We ran RPA@r²SCAN on CaGe2IrRu (space group I-4m2, no. 119) and found that its formation energy is -0.58 eV/atom.

We ran PET-OMat-S (machine-learned potential) on CaMgGe (space group F-43m) and found that its formation energy is -0.49 eV/atom.

We ran LDA on YTiB4 (space group P6/mmm) and found that its formation energy is -0.88 eV/atom.

We ran r²SCAN on Ge4SSe4Sn (space group R3m, no. 160) (remark: doubtful: it relaxed to a cell whose proportions differ from the given one's by over 8%) and found that its formation energy is -0.22 eV/atom.

When Al5N2SbP2 (space group Cm) is calculated with MACE-MPA-0 (machine-learned potential), the formation energy is -0.64 eV/atom.

We ran r²SCAN on Ba2In6BiSb (space group Amm2) and found that its formation energy is -0.45 eV/atom.

When Ti2AlC (space group R3m) is calculated with OFR2, the formation energy is -0.78 eV/atom.

When CdMgSSe (space group P3m1, no. 156) is calculated with r²SCAN+D3(BJ), the formation energy is -1.17 eV/atom.

We ran MACE-MPA-0 (machine-learned potential) on BaTe3Zr (space group Cmmm, no. 65) and found that its formation energy is -1.14 eV/atom.

When Al2PdPt (space group Fm-3m, no. 225) is calculated with AM05, the formation energy is -0.93 eV/atom.

We ran GGA-PBEsol on Ga2W (space group Cmcm, no. 63) and found that its formation energy is 0.02 eV/atom.

When CuSe2Zr (space group P-3m1, no. 164) is calculated with optB88-vdW, the formation energy is -0.88 eV/atom.

We ran GGA-PBEsol on Lu3O4Br (space group P4/mmm) and found that its formation energy is -3.20 eV/atom.

We ran GGA-PBEsol on Al3BaH3Sn3Sr2 (space group R3, no. 146) and found that its formation energy is -0.51 eV/atom.

We ran HSE on silver zinc phosphate (space group I-4, no. 82) and found that its formation energy is -1.75 eV/atom.

We ran r²SCAN on Br2Cl4InRbSn (space group C2, no. 5) and found that its formation energy is -1.44 eV/atom.

We ran PET-MAD-S 1.6 (machine-learned potential) on InLu2N4Sc (space group P4/mmm, no. 123) and found that its formation energy is -1.59 eV/atom.

When Ag5AuHf6 (space group Cmm2, no. 35) is calculated with LDA (remark: doubtful: it includes the strain energy of another functional's geometry), the formation energy is -0.22 eV/atom.

We ran TM on HfRh4Zn2Al (space group P4/mmm) and found that its formation energy is -0.84 eV/atom.

When HfZr4Au (space group P4/mmm) is calculated with LAK (remark: doubtful: it includes the strain energy of another functional's geometry), the formation energy is -0.13 eV/atom.

As measured, BP (cubic, F-43m) has a formation enthalpy of -115.5 kJ/mol (298 K). When BP (space group R-3m) is calculated with TM, the formation energy is -0.30 eV/atom.

We ran LDA on CdGaSe2Te2Tl (space group C2, no. 5) (remark: doubtful: it includes the strain energy of another functional's geometry) and found that its formation energy is -0.29 eV/atom.

When Sc2ZrTiCu8 (space group I4/mmm) is calculated with GGA-PBEsol, the formation energy is -0.19 eV/atom.

Experiment gives CoAl3 (phase not stated) a formation enthalpy of -36.4 kcal/mol, or -0.395 eV/atom (298 K). When CoAl3 (space group P4/mmm) is calculated with PET-OMat-S (machine-learned potential), the formation energy is -0.27 eV/atom.